Formula	Symmetry	Theory	ΔE_f [eV/atom]
orthorhombic Al2Ga3Ca3	Cmcm	r2SCAN	-0.51
TaV3C2	Imma	r2SCAN+rVV10	-0.51